Calculated properties

VCl2I (Amm2), Hf substituting for V, 1 in 8 | r²SCAN+D3(BJ) (remark: doubtful: the average over energy may be far from the value at the Fermi level itself, and can even change the other way) | N(E) within ~0.4 eV of EF: 0.327 states/eV per atom
MgNi6In5 (C2/m) | EV93 | N(E) within ~0.4 eV of EF: 0.546 states/eV per atom
La2AsTe (P4/mmm), neutral Te-on-As antisite, 32-atom cell | PBEsol (remark: doubtful) | N(E) within ~0.4 eV of EF: 0.512 states/eV per atom
LaAuSi (Cmcm) | HISS | N(E) within ~0.4 eV of EF: 0.343 states/eV per atom
Ca4Au5Si3 (Cm), neutral Ca vacancy (next to 6 Au, 4 Ca and 6 Si), 36-atom cell | PBEsol | N(E) within ~0.4 eV of EF: 0.373 states/eV per atom
BiRu2Ba3O9 (#164), nitrogen atom occupying an oxygen lattice site (NO) (next to 1 Ru), 1-in-18 replacement | r²SCAN | N(E) within ~0.4 eV of EF: 0.544 states/eV per atom
MoBe12 (#139), neutral beryllium vacancy (VBe) (12-fold site), 52-atom simulation cell | r²SCAN | N(E) within ~0.4 eV of EF: 0.174 states/eV per atom
AuV5 (#65), palladium atom occupying a gold lattice site (Pd_Au), 1-in-4 replacement | r²SCAN | N(E) within ~0.4 eV of EF: 0.963 states/eV per atom
Ta6VC7 (R-3m), W substituting for Ta (site 1 of 3), 16.7% W | r²SCAN | N(E) within ~0.4 eV of EF: 0.363 states/eV per atom
ruthenium(III) iodide (#193), neutral native iodine interstitial (I_i), 24-atom simulation cell | rVV10 (remark: doubtful: the cells may differ in a second way, such as a distortion that only some of them made, so their differences needn't come from the stated change) | N(E) within ~0.4 eV of EF: 0.633 states/eV per atom
Pd5Au2Ag (Pbam), neutral Au vacancy, 32-atom cell | PBEsol | N(E) within ~0.4 eV of EF: 1.118 states/eV per atom
GaZr4C (#124) | LDA | N(E) within ~0.4 eV of EF: 0.886 states/eV per atom
SnAl3Ga2Sr5 (#187), neutral aluminum vacancy (VAl), 33-atom simulation cell | HSE06 | N(E) within ~0.4 eV of EF: 0.255 states/eV per atom
NiCo2Fe6Mn6 (#8) | PBEsol | N(E) within ~0.4 eV of EF: 1.494 states/eV per atom | mixing enthalpy with respect to R3m Mn2Fe2Ni and R3m Mn2Fe2Co: 3.235 meV per atom
GaCdPd6 (#187) | PBEsol | N(E) within ~0.4 eV of EF: 0.897 states/eV per atom | polycrystalline shear modulus in the Voigt-Reuss-Hill approximation: 15.13 GPa | Young's modulus (Voigt–Reuss–Hill average): 44.13 GPa | highest Γ-point phonon frequency of the simulation cell: 222.3 cm⁻¹ | isotropic Poisson ratio (VRH): 0.458
RhCoTi4 (#123) | WC | N(E) within ~0.4 eV of EF: 0.871 states/eV per atom
Pt3Se4Te2 (R3) | r²SCAN | N(E) within ~0.4 eV of EF: 0.290 states/eV per atom
Sr2Pt4Ga3Sn (P-4m2), Pb substituting for Sn, 1 in 4 | r²SCAN | N(E) within ~0.4 eV of EF: 0.454 states/eV per atom
B11 TiAg (P4/nmm) | MS1 | N(E) within ~0.4 eV of EF: 0.512 states/eV per atom
Ru3Ir (P63/mmc) | HSE06 | N(E) within ~0.4 eV of EF: 0.650 states/eV per atom
Pt2Se3Te (P3m1) | OFR2 | N(E) within ~0.4 eV of EF: 0.306 states/eV per atom
Pd3Hf5 (#123), platinum atom occupying a palladium lattice site (PtPd) (site 1 of 2), 1-in-12 replacement | PBEsol | N(E) within ~0.4 eV of EF: 0.770 states/eV per atom
NbZr3Si4C8 (#6), neutral silicon vacancy (VSi) (site 4 of 4), 32-atom simulation cell | PBEsol (remark: doubtful: the average over energy may be far from the value at the Fermi level itself, and can even change the other way) | N(E) within ~0.4 eV of EF: 0.238 states/eV per atom
Mo2Nb2TaSi10 (#69) | r²SCAN | N(E) within ~0.4 eV of EF: 0.263 states/eV per atom